Crystal; Space group; Case; Functional; Theoretical Eg [eV]
Zn₃CdS₂Te₂(112̄0) surface; P3m1, No. 156; 10.3 Å thin film; HSE; 2.32
Sn2PbTeO4Br2; Amm2; -; B3PW91; 2.52